First-principles data

HfSr2O4(0 1 0) surface [No. 55], 5.2-Å-thick slab
functional: PET-OMAD-S (machine-learned potential)
surface formation energy: 1.25 J m⁻²

CuCo2Ta(11-20) surface [No. 156], 8.0-Å-thick slab
functional: r2SCAN meta-GGA
remark: doubtful: it includes the strain energy of another functional's geometry
surface formation energy: 1.72 J m⁻²

rock-salt zirconium(III) nitride [No. 225]
functional: DFT (PBEsol)
average DOS within approximately ±0.2 eV of the Fermi level: 0.325 states/eV per atom
⟨v_F⟩: 10.39 10⁵ m/s

CdCaS2O8 [No. 38]
functional: SevenNet-l3i5 (machine-learned potential)
Hill shear modulus: 26.69 GPa
Young's modulus (Voigt–Reuss–Hill average): 70.40 GPa

GeSi3(0 1 0) surface [No. 11], 5.8 Å film with H-terminated surfaces
functional: HSE06 hybrid DFT
calculated minimum vertical band gap: 3.150 eV

NbVO4 [No. 65]
functional: DFT (PBEsol)
average DOS within approximately ±0.4 eV of the Fermi level: 0.542 states/eV per atom
spin polarization near the Fermi level: 81.05 %
maximum local spin moment: 1.450 μB

In3P2Sb [No. 156], +2% biaxial strain in the (0001) plane ({111} of the parent cubic lattice)
functional: DFT (PBEsol)
length of lattice vector a: 4.378 Å
cell parameter along the c axis: 10.48 Å

Bi2Te3 (dibismuth tritelluride), nanosheet
functional: DFT (PBE)
ionisation energy: 5.36 eV

CaCu2ZrSn2 [R3m], (11-20) surface, 9.0 Å film
functional: MACE-MPA-0 (machine-learned potential)
surface formation energy: 1.06 J m⁻²

Hf2GeSiO8 [No. 119], N atom occupying an O lattice site (N(O)) (next to 1 Si), dopant: N, 3.12%
functional: DFT (PBEsol)
calculated widest band gap in the vicinity of the Fermi level: 3.465 eV
calculated energy gap between occupied and unoccupied states: 0.708 eV

AuCoGeSi(1 0 0) surface [No. 31], 7.1-Å-thick slab
functional: DFT (PBEsol)
E_vac − E_F: 4.76 eV

MoTiS2Se2 [No. 156]
functional: r²SCAN+D3(BJ)
average DOS within approximately ±0.4 eV of the Fermi level: 0.263 states/eV per atom